Computed values

FeBaSi$_{3}$, (100)-oriented slab, ≈8-Å-thick layer, indices in the ordered crystal's lattice basis by vdW-DF-cx → net moment 0.22 μB/atom
AuIr$_{3}$Y$_{4}$ (P4/mmm, No. 123), Ta$_{Y}$ (13-fold site), Ta doping level: 25% by HISS → density of states within about 0.4 eV of the Fermi level 0.411 states/eV per atom
BaIr2PdGa4 (R-3m), (11-20) surface, 6.4 Å film by r2SCAN meta-GGA → surface energy 1.09 J/m2
Ca2Cu2Ga, (100) film, about 8 Å thick, with Cd for the outermost Ca by AM05 → density of states within about 0.2 eV of the Fermi level 0.559 states/eV per atom
TaNaOCl$_{4}$, V$_{Na}^{×}$ in a sheet, supercell of 28 atoms by SCAN → net spin moment of the cell 1 μB, largest spin moment on one atom 0.067 μB
ordered InAs$_{0.4}$Sb$_{0.6}$ (C2/m, No. 12), Sb$_{In}^{×}$ (site 1 of 3), supercell of 30 atoms by DFT-LDA → density of states within about 0.4 eV of the Fermi level 0.505 states/eV per atom
Sn$_{4}$ZrS$_{4}$Se$_{6}$ (P3m1, No. 156), V$_{S}^{×}$ (site 3 of 4), pure-element reservoirs, 45-atom supercell by r2SCAN+rVV10 → defect formation energy 1.75 eV
(010)-oriented V$_{3}$B$_{4}$ surface (Immm, No. 71), 6.0 Å thin film by DFT (PBEsol) → work function 4.66 eV